formula  symmetry  case  functional  result
(001) CuTiB surface  Cmcm  7.5 Å film  PBEsol  work function 4.08 eV
ThOI2  R3m  sheet, 1 layer  rVV10  ionization potential 5.90 eV